Simulation summary

Q: What does Stillinger-Weber (force field) give for ordered Cd0.8Hg0.2S [I-4m2] (applied [100]–[001] shear of +4.5%)?
A: The total energy per atom referenced to zero strain is 6.669 meV atom⁻¹ and the shearing stress is 1.901 GPa.

Task: estimate the DFT-PBEsol result for fcc gold.
Answer: density of states within about 0.2 eV of the Fermi energy 0.295 states/eV per atom, mean Fermi velocity ⟨v_F⟩ 13.08 10⁵ m/s, Hill-averaged Young's modulus 74.11 GPa, elastic stiffness constant C11 181.2 GPa, elastic stiffness constant C12 160.7 GPa and elastic stiffness constant C44 47.55 GPa
Experimentally, it has a Young's modulus of 82.7 GPa (fcc), a C11 of 186 GPa (fcc, single crystal, 298 K), a C12 of 158 GPa (fcc, single crystal) and a C44 of 42 GPa (fcc).

Q: What does CHGNet 0.3.0 (machine-learned potential) give for ordered Ge0.625Si0.375 [P3m1] (uniaxial [11-20] strain of -1.6%)?
A: The lowest optical phonon frequency at Γ (imaginary shown as negative) is 20.36 cm⁻¹.

Q: What does PET-OMat-S (machine-learned potential) give for W2MoSi6 [C222] (-3.6% biaxial strain parallel to (010))?
A: The total energy per atom referenced to zero strain is 54.28 meV atom⁻¹ and the average in-plane normal stress (+ tensile, − compressive) is -18.70 GPa.

Q: What does DFT-PBE give for BaSrTi2O6 [Amm2] (+3% biaxial strain in the (001) plane, other dimensions held) (remark: doubtful)?
A: The hole effective mass (harmonic mean over directions) is 1.266 m_e and the total energy per atom referenced to zero strain is 23.81 meV atom⁻¹.

Q: What does DFT-PBE give for NaGaF4 [I-4m2]?
A: The cell volume per atom is 14.1 Å3/atom.

Task: estimate the DFT-PBEsol result for TiWO5 [I4mm] (at 8 GPa).
Answer: calculated E_g 0.85 eV

Task: estimate the PBE0@PBE result for Ge2Si [P3m1].
Answer: calculated E_g 1.66 eV

Q: What does DFT-PBEsol give for Sn2GePb5 [P3m1] (+1.5% uniaxial strain along [0001])?
A: The cell volume per atom is 37.2 Å3/atom.

Task: estimate the PBE+D3(BJ) result for ordered W0.5Mo0.5S0.5Se1.5 [P3m1].
Answer: a-axis length 3.243 Å, unit-cell edge length c 12.58 Å, ρ_calc 7.952 g/cm^3 and mean nearest-neighbour distance 2.488 Å

Q: What does GFN1-xTB (tight binding) give for ZrSe2 (zirconium diselenide) [P-3m1] (uniaxial [11-20] strain of -3%) (remark: doubtful: it relaxed to a cell whose proportions differ from the given one's by over 8%)?
A: The lowest optical phonon frequency at Γ (imaginary shown as negative) is 126.8 cm⁻¹.

Q: What does PET-OMat-S (machine-learned potential) give for Li8TiO6 [P6_3cm]?
A: The G_VRH is 47.97 GPa, the Hill-averaged Young's modulus is 117.8 GPa, the elastic stiffness constant C11 is 131.2 GPa, the elastic stiffness constant C12 is 45.15 GPa, the elastic stiffness constant C13 is 43.80 GPa and the elastic stiffness constant C33 is 123.4 GPa.